Computed values

At the r2SCAN+rVV10//rev-vdW-DF2 level, the reaction Mo((CH3)3CN)2(N(CH3)2)2(g) + 8 CH3OH(g) → Mo(s) + 2 HN(CH3)2(g) + 8 HCHO(g) + N2(g) + 8 CH4(g) (remark: this method missed its lab check, putting depositions too far uphill) shows an electronic reaction energy of 4.87 eV, a reaction free energy with each gas at 1 bar (200 °C) of -3.08 eV, a reaction free energy with each gas at 1 bar (300 °C) of -4.47 eV and a reaction free energy with each gas at 1 bar (400 °C) of -5.84 eV.